First-principles data

When TlGaCl6 (C2) is calculated with r²SCAN+D3(BJ), the volume per atom is 25 A^3/atom.